DFT results

the Al(C$_2$H$_5$)$_3$* fragmentation step giving Al(C$_2$H$_5$)$_2$* + C$_2$H$_5$* on an IrAl(110) slab with an Al/Ir mixed termination was studied in harmonic transition-state theory on optB88-vdW//rev-vdW-DF2 (remark: the same calculation in rev-vdW-DF2 missed its lab check on barriers; a bond is so stretched that an adsorbate may be little more than its pieces; it probably has a faster way to split; no saddle, as the path falls straight to the products), where its log10 k$_f$(200 °C) in s⁻¹ equals 12.8, its log10 k$_f$(300 °C) in s⁻¹ equals 12.7 and its log10 k$_f$(400 °C) in s⁻¹ equals 12.6.
Within harmonic transition-state theory on r2SCAN+rVV10//rev-vdW-DF2, the reaction Mo(PhEt)* + O* → Mo(cyclo[C(CHCH3)CHCHCHCHCH])* + OH* on Mo(111) (PhEt: ethylbenzene) (remark: the same calculation in rev-vdW-DF2 missed its lab check on barriers) is found to have a common logarithm of the rate constant of the forward reaction in s⁻¹ per site, at 200 °C and unit coverages of 2.5, a common logarithm of the rate constant of the forward reaction in s⁻¹ per site, at 300 °C and unit coverages of 4.1, a common logarithm of the rate constant of the forward reaction in s⁻¹ per site, at 400 °C and unit coverages of 5.3 and a log10 of the backward rate constant in site⁻¹ s⁻¹ at 300 °C and unit coverages of 7.3.
Within harmonic transition-state theory on optB88-vdW//rev-vdW-DF2, SiH$_2$I* → SiH$_2$* + I* on the Si-terminated NiSi$_2$(111) surface (remark: the same calculation in rev-vdW-DF2 missed its lab check on barriers; no saddle, as the path falls straight to the products) is found to have a log10 k$_f$(200 °C) in s⁻¹ of 7.2, a log10 k$_f$(300 °C) in s⁻¹ of 8.1, a log10 k$_f$(400 °C) in s⁻¹ of 8.7 and a log10 of the backward rate constant in site⁻¹ s⁻¹ at 300 °C and unit coverages of 7.5.
Within harmonic transition-state theory on r2SCAN+rVV10//rev-vdW-DF2, *AlHF$_2$ → *AlF$_2$ + *H on the Al/Rh-terminated RhAl(110) facet (remark: the same calculation in rev-vdW-DF2 missed its lab check on barriers) is found to have a log10 k$_f$(200 °C) in s⁻¹ of 13.0, a log10 k$_f$(300 °C) in s⁻¹ of 13.0, a log10 k$_f$(400 °C) in s⁻¹ of 13.1, a log10 of the backward rate constant in site⁻¹ s⁻¹ at 300 °C and unit coverages of 13.0 and a log10 of the reaction probability per gas-surface collision at 300 °C of 0.0.
conversion of the ring substituent C(C)(CH) to C(C)$_2$ in adsorbed cyclo[C(C(C)(CH))CHCHC(CH$_2$)CHCH], with release of H* onto Ru(0001) was studied in harmonic transition-state theory on rev-vdW-DF2 (remark: this method missed its lab check on barriers), where its log10 k$_f$(200 °C) in s⁻¹ equals 9.3, its log10 k$_f$(300 °C) in s⁻¹ equals 10.0, its log10 k$_f$(400 °C) in s⁻¹ equals 10.5 and its log10 of the backward rate constant in site⁻¹ s⁻¹ at 300 °C and unit coverages equals 8.2.
Within harmonic transition-state theory on optB88-vdW//rev-vdW-DF2, the reaction chd* → cyclo[CH2CHCHCHCHCH]* + H* on Al-terminated RuAl(100) (chd: 1,3-cyclohexadiene) (remark: the same calculation in rev-vdW-DF2 missed its lab check on barriers; the program warned about an electronic state) is found to have a log10 k$_f$(200 °C) in s⁻¹ of 3.3, a log10 k$_f$(300 °C) in s⁻¹ of 5.1, a log10 k$_f$(400 °C) in s⁻¹ of 6.4, a log10 of the backward rate constant in site⁻¹ s⁻¹ at 300 °C and unit coverages of 4.3 and a log10 of the reaction probability per gas-surface collision at 300 °C of 0.0.
Within harmonic transition-state theory on r2SCAN+rVV10//rev-vdW-DF2, the reaction Co(cyclo[C(CHCH3)CHCHCHCH])(EtCp)* → Co(EtCp)* + cyclo[C(CHCH3)CHCHCHCH]* on Al/Co-terminated CoAl(110) (remark: the same calculation in rev-vdW-DF2 missed its lab check on barriers; the energy of spin polarization is rev-vdW-DF2's; may be too high, as its change with spin is borrowed; no saddle, as the path falls straight to the products; the slab's lower magnetic state isn't used) is found to have a log10 k$_f$(200 °C) in s⁻¹ of 12.2, a log10 k$_f$(300 °C) in s⁻¹ of 12.5, a log10 k$_f$(400 °C) in s⁻¹ of 12.6 and a log10 of the backward rate constant in site⁻¹ s⁻¹ at 300 °C and unit coverages of 2.6.
the reaction cyclo[CH(SiCl2)CHCHCHCH]* → cyclo[CH(SiCl)CHCHCHCH]* + Cl* on Si-terminated TiSi(210) (axes b < c < a) was studied in harmonic transition-state theory on RPBE//rev-vdW-DF2, where its log10 k$_f$(200 °C) in s⁻¹ equals 12.1, its log10 k$_f$(300 °C) in s⁻¹ equals 12.2, its log10 k$_f$(400 °C) in s⁻¹ equals 12.3 and its log10 of the backward rate constant in site⁻¹ s⁻¹ at 300 °C and unit coverages equals 10.3.
Within harmonic transition-state theory on rev-vdW-DF2, loss of one Br atom from adsorbed SiBr$_2$I to the surface, forming SiBrI* and Br*, on Si-terminated TiSi$_2$ (C54) (111) (remark: this method missed its lab check on barriers) is found to have a log10 k$_f$(200 °C) in s⁻¹ of 10.8, a log10 k$_f$(300 °C) in s⁻¹ of 11.1, a log10 k$_f$(400 °C) in s⁻¹ of 11.3 and a log10 of the backward rate constant in site⁻¹ s⁻¹ at 300 °C and unit coverages of 10.4.
the CH$_2$CH + O → C$_2$H$_2$ + OH reaction with all species adsorbed on Rh(111) was studied in harmonic transition-state theory on optB88-vdW//rev-vdW-DF2 (remark: the same calculation in rev-vdW-DF2 missed its lab check on barriers; a lower path, on which other bonds change too, may exist), where its common logarithm of the rate constant of the forward reaction in s⁻¹ per site, at 200 °C and unit coverages equals 1.4, its common logarithm of the rate constant of the forward reaction in s⁻¹ per site, at 300 °C and unit coverages equals 3.5, its common logarithm of the rate constant of the forward reaction in s⁻¹ per site, at 400 °C and unit coverages equals 4.9 and its log10 of the backward rate constant in site⁻¹ s⁻¹ at 300 °C and unit coverages equals 2.2.
Within harmonic transition-state theory on rev-vdW-DF2, the reaction iPr-amd* → CH3CH(CH2)NC(CH3)NCH(CH3)CH3* + H* on Al/Ni-terminated NiAl(110) (iPr-amd: N,N'-diisopropylacetamidinate) (remark: this method missed its lab check on barriers) is found to have a log10 k$_f$(200 °C) in s⁻¹ of 1.0, a log10 k$_f$(300 °C) in s⁻¹ of 3.0, a log10 k$_f$(400 °C) in s⁻¹ of 4.4 and a log10 of the backward rate constant in site⁻¹ s⁻¹ at 300 °C and unit coverages of 6.0.
*Ti(NH$_2$)Br$_3$ → *Ti(NH)Br$_3$ + *H on the N/Ti-terminated TiN(100) facet was studied in harmonic transition-state theory on rev-vdW-DF2 (remark: this method missed its lab check on barriers), where its log10 k$_f$(200 °C) in s⁻¹ equals 0.2, its log10 k$_f$(300 °C) in s⁻¹ equals 2.4, its log10 k$_f$(400 °C) in s⁻¹ equals 4.0 and its log10 of the backward rate constant in site⁻¹ s⁻¹ at 300 °C and unit coverages equals 7.8.
the elementary step CH$_2$N* → HCN* + H* on the Si-terminated (210) surface of HfSi (cell with b < c < a) was studied in harmonic transition-state theory on r2SCAN+rVV10//rev-vdW-DF2 (remark: the same calculation in rev-vdW-DF2 missed its lab check on barriers), where its log10 k$_f$(200 °C) in s⁻¹ equals 1.2, its log10 k$_f$(300 °C) in s⁻¹ equals 3.4, its log10 k$_f$(400 °C) in s⁻¹ equals 4.9 and its log10 of the backward rate constant in site⁻¹ s⁻¹ at 300 °C and unit coverages equals 7.7.
Within harmonic transition-state theory on optB88-vdW//rev-vdW-DF2, the loss of SiCl$_2$ from cyclo[C(CH$_2$CH$_3$)(SiCl$_2$)CHCHCHCH](a) to give EtCp(a) + SiCl$_2$(a) on NiSi (Ni/Si-terminated (111) surface) (remark: the same calculation in rev-vdW-DF2 missed its lab check on barriers; a lower path, on which other bonds change too, may exist; a much lower path may exist) is found to have a log10 k$_f$(200 °C) in s⁻¹ of -3.6, a log10 k$_f$(300 °C) in s⁻¹ of -0.5, a log10 k$_f$(400 °C) in s⁻¹ of 1.6 and a log10 of the backward rate constant in site⁻¹ s⁻¹ at 300 °C and unit coverages of -5.7.
the reaction H2O* + I* → HI* + OH* on Si-terminated Mo3Si(110) was studied in harmonic transition-state theory on r2SCAN+rVV10//rev-vdW-DF2 (remark: the same calculation in rev-vdW-DF2 missed its lab check on barriers), where its common logarithm of the rate constant of the forward reaction in s⁻¹ per site, at 200 °C and unit coverages equals 4.7, its common logarithm of the rate constant of the forward reaction in s⁻¹ per site, at 300 °C and unit coverages equals 6.0, its common logarithm of the rate constant of the forward reaction in s⁻¹ per site, at 400 °C and unit coverages equals 6.9 and its log10 of the backward rate constant in site⁻¹ s⁻¹ at 300 °C and unit coverages equals 11.2.
the C$_2$H$_4$ + O → CH$_2$CH + OH reaction with all species adsorbed on Ni(111) was studied in harmonic transition-state theory on rev-vdW-DF2 (remark: this method missed its lab check on barriers), where its common logarithm of the rate constant of the forward reaction in s⁻¹ per site, at 200 °C and unit coverages equals 1.1, its common logarithm of the rate constant of the forward reaction in s⁻¹ per site, at 300 °C and unit coverages equals 3.2, its common logarithm of the rate constant of the forward reaction in s⁻¹ per site, at 400 °C and unit coverages equals 4.6 and its log10 of the backward rate constant in site⁻¹ s⁻¹ at 300 °C and unit coverages equals 5.0.
Within harmonic transition-state theory on r2SCAN+rVV10//rev-vdW-DF2, the surface reaction Al(C$_2$H$_5$)$_3$I_ads → Al(C$_2$H$_5$)$_2$I_ads + C$_2$H$_5$_ads on Al$_3$Ta(110), Al termination (remark: the same calculation in rev-vdW-DF2 missed its lab check on barriers; the saddle is mainly another motion than the bond's breaking) is found to have a log10 k$_f$(200 °C) in s⁻¹ of 7.7, a log10 k$_f$(300 °C) in s⁻¹ of 8.6, a log10 k$_f$(400 °C) in s⁻¹ of 9.2 and a log10 of the backward rate constant in site⁻¹ s⁻¹ at 300 °C and unit coverages of 2.6.
C$_2$H$_5$* → C$_2$H$_4$* + H* on the Si-terminated NbSi$_2$(10$\bar{1}$2) surface was studied in harmonic transition-state theory on optB88-vdW//rev-vdW-DF2 (remark: the same calculation in rev-vdW-DF2 missed its lab check on barriers; the barrier may be too low, as DFT didn't follow the whole path), where its log10 k$_f$(200 °C) in s⁻¹ equals -1.5, its log10 k$_f$(300 °C) in s⁻¹ equals 1.0, its log10 k$_f$(400 °C) in s⁻¹ equals 2.7 and its log10 of the backward rate constant in site⁻¹ s⁻¹ at 300 °C and unit coverages equals 3.1.
Within harmonic transition-state theory on RPBE//rev-vdW-DF2, the reaction C2* → 2 C* on Cu(111) (remark: only an estimate, as no saddle converged) is found to have a log10 k$_f$(200 °C) in s⁻¹ of -20.9, a log10 k$_f$(300 °C) in s⁻¹ of -15.0 and a log10 k$_f$(400 °C) in s⁻¹ of -10.8.
Within harmonic transition-state theory on optB88-vdW//rev-vdW-DF2, the conversion of adsorbed ScBr3 and adsorbed AlCl2 into adsorbed AlBrCl2 and adsorbed ScBr2 on Al/Sc-terminated Al3Sc(111) (remark: the same calculation in rev-vdW-DF2 missed its lab check on barriers; the barrier may be too low, as DFT didn't follow the whole path) is found to have a common logarithm of the rate constant of the forward reaction in s⁻¹ per site, at 200 °C and unit coverages of 3.7, a common logarithm of the rate constant of the forward reaction in s⁻¹ per site, at 300 °C and unit coverages of 5.4, a common logarithm of the rate constant of the forward reaction in s⁻¹ per site, at 400 °C and unit coverages of 6.7 and a log10 of the backward rate constant in site⁻¹ s⁻¹ at 300 °C and unit coverages of 13.1.
Within harmonic transition-state theory on RPBE//rev-vdW-DF2, MoN(CO)2(ad) → Mo(CO)2(ad) + N(ad) on β-Mo2N(001) (Mo/N-terminated) (remark: the barrier may be far too high, as the path may not begin at the reactant's lowest pose) is found to have a log10 k$_f$(200 °C) in s⁻¹ of 1.8, a log10 k$_f$(300 °C) in s⁻¹ of 3.7 and a log10 k$_f$(400 °C) in s⁻¹ of 5.1.
Within harmonic transition-state theory on RPBE//rev-vdW-DF2, the reaction OH* → H* + O* on Al-terminated Al3Ti(110) is found to have a log10 k$_f$(200 °C) in s⁻¹ of 6.5, a log10 k$_f$(300 °C) in s⁻¹ of 7.6, a log10 k$_f$(400 °C) in s⁻¹ of 8.4 and a log10 of the backward rate constant in site⁻¹ s⁻¹ at 300 °C and unit coverages of 3.3.
the decomposition of surface-bound BH$_2$Cl to surface-bound BHCl and hydrogen adatom on Co(0001) was studied in harmonic transition-state theory on r2SCAN+rVV10//rev-vdW-DF2 (remark: the same calculation in rev-vdW-DF2 missed its lab check on barriers), where its log10 k$_f$(200 °C) in s⁻¹ equals 10.9, its log10 k$_f$(300 °C) in s⁻¹ equals 11.5, its log10 k$_f$(400 °C) in s⁻¹ equals 11.8, its log10 of the backward rate constant in site⁻¹ s⁻¹ at 300 °C and unit coverages equals 11.0 and its log10 of the reaction probability per gas-surface collision at 300 °C equals 0.0.
Within harmonic transition-state theory on rev-vdW-DF2, the decomposition of surface-bound IrF$_4$ to surface-bound IrF$_3$ and fluorine adatom on Ir(111) (remark: this method missed its lab check on barriers) is found to have a log10 k$_f$(200 °C) in s⁻¹ of 9.2, a log10 k$_f$(300 °C) in s⁻¹ of 9.7, a log10 k$_f$(400 °C) in s⁻¹ of 10.1 and a log10 of the backward rate constant in site⁻¹ s⁻¹ at 300 °C and unit coverages of 4.8.
Within harmonic transition-state theory on optB88-vdW//rev-vdW-DF2, CH$_3$NH$_2$_ad → CH$_2$NH$_2$_ad + H_ad on RhSi(011) (MnP-type, Si-terminated, axes b < a < c) (remark: the same calculation in rev-vdW-DF2 missed its lab check on barriers) is found to have a log10 k$_f$(200 °C) in s⁻¹ of -3.1, a log10 k$_f$(300 °C) in s⁻¹ of -0.5, a log10 k$_f$(400 °C) in s⁻¹ of 1.4, a log10 of the backward rate constant in site⁻¹ s⁻¹ at 300 °C and unit coverages of 4.0 and a log10 of the reaction probability per gas-surface collision at 300 °C of -5.2.
Within harmonic transition-state theory on optB88-vdW//rev-vdW-DF2, the reaction Ru(EtCp)* + H* → Ru* + EtCpH* on Ru/Si-terminated CsCl-type RuSi(110) (EtCpH: 1-ethylcyclopentadiene) (remark: the same calculation in rev-vdW-DF2 missed its lab check on barriers; the saddle has no imaginary mode on a rigid slab; close to its periodic image, so may depend on the cell's size; the saddle is only one stage's, and another may be higher; the barrier may be too low, as DFT didn't follow the whole path; DFT didn't follow the whole path) is found to have a common logarithm of the rate constant of the forward reaction in s⁻¹ per site, at 200 °C and unit coverages of -17.2, a common logarithm of the rate constant of the forward reaction in s⁻¹ per site, at 300 °C and unit coverages of -12.3, a common logarithm of the rate constant of the forward reaction in s⁻¹ per site, at 400 °C and unit coverages of -8.9 and a log10 of the backward rate constant in site⁻¹ s⁻¹ at 300 °C and unit coverages of 2.8.
the reaction AlH3(N(CH3)3)* → AlH2(N(CH3)3)* + H* on Al-terminated θ-CuAl2(001) precovered with 21.9 Cu per nm² (lateral cell area: 1.46 nm²) was studied in harmonic transition-state theory on rev-vdW-DF2 (remark: this method missed its lab check on clean surfaces' barriers; the surface itself rearranges; the layer rearranges into a lower form than its reference; an adsorbed state may be short-lived; it may split as it lands; the layer has a lower arrangement that the search missed; the barrier may be far too high, as the path may not begin at the reactant's lowest pose; counts from the reactant's rearranged layer; the top may be too high, as its layer is in a higher form than the reactant's; the layer is metastable; may be too fast, as any rise to the separated fragments isn't counted), where its log10 k$_f$(200 °C) in s⁻¹ equals 8.6, its log10 k$_f$(300 °C) in s⁻¹ equals 9.4 and its log10 k$_f$(400 °C) in s⁻¹ equals 9.9.
dissociation of adsorbed WO$_2$F into WOF* and O* on Si-terminated t-WSi$_2$(112) (tetragonal) was studied in harmonic transition-state theory on optB88-vdW//rev-vdW-DF2 (remark: the same calculation in rev-vdW-DF2 missed its lab check on barriers; the saddle has no imaginary mode on a rigid slab; the surface itself rearranges; the barrier may be too low, as DFT didn't follow the whole path), where its log10 k$_f$(200 °C) in s⁻¹ equals 1.3, its log10 k$_f$(300 °C) in s⁻¹ equals 3.3 and its log10 k$_f$(400 °C) in s⁻¹ equals 4.7.
Ta(NH)F$_2$* + H* → Ta(NH)F* + HF* on the N-terminated ε-TaN(10$\bar{1}$1) surface was studied in harmonic transition-state theory on RPBE//rev-vdW-DF2 (remark: freeing the products takes more than this barrier; only an estimate, as no saddle converged; a reactant or product has no intact minimum), where its common logarithm of the rate constant of the forward reaction in s⁻¹ per site, at 200 °C and unit coverages equals -15.0, its common logarithm of the rate constant of the forward reaction in s⁻¹ per site, at 300 °C and unit coverages equals -9.9 and its common logarithm of the rate constant of the forward reaction in s⁻¹ per site, at 400 °C and unit coverages equals -6.3.
Within harmonic transition-state theory on r2SCAN+rVV10//rev-vdW-DF2, SiHCl$_2$_ad → SiHCl_ad + Cl_ad on PtSi (011) (Si-terminated, axes b < a < c) (remark: the same calculation in rev-vdW-DF2 missed its lab check on barriers; no saddle was found on the path) is found to have a log10 k$_f$(200 °C) in s⁻¹ of 9.1, a log10 k$_f$(300 °C) in s⁻¹ of 9.9, a log10 k$_f$(400 °C) in s⁻¹ of 10.4 and a log10 of the backward rate constant in site⁻¹ s⁻¹ at 300 °C and unit coverages of 7.0.
Within harmonic transition-state theory on RPBE//rev-vdW-DF2, the reaction SiH* → H* + Si* on Si-terminated CoSi$_2$(111) is found to have a log10 k$_f$(200 °C) in s⁻¹ of 3.7, a log10 k$_f$(300 °C) in s⁻¹ of 5.4, a log10 k$_f$(400 °C) in s⁻¹ of 6.6 and a log10 of the backward rate constant in site⁻¹ s⁻¹ at 300 °C and unit coverages of 6.0.
Within harmonic transition-state theory on optB88-vdW//rev-vdW-DF2, the reaction SiH2SiH2* → 2 SiH2* on Ni-terminated δ-Ni2Si(100) (axes b < a < c) (remark: the same calculation in rev-vdW-DF2 missed its lab check on barriers) is found to have a log10 k$_f$(200 °C) in s⁻¹ of 7.0, a log10 k$_f$(300 °C) in s⁻¹ of 8.0, a log10 k$_f$(400 °C) in s⁻¹ of 8.8 and a log10 of the backward rate constant in site⁻¹ s⁻¹ at 300 °C and unit coverages of 9.2.